PET-OMAD-S (machine-learned potential) predicts that a (0 0 1)-oriented surface of monoclinic PtPdSe4 (P21/c, no. 14) (11.8 Å thick film) has a γ_surf of 0.63 J/m².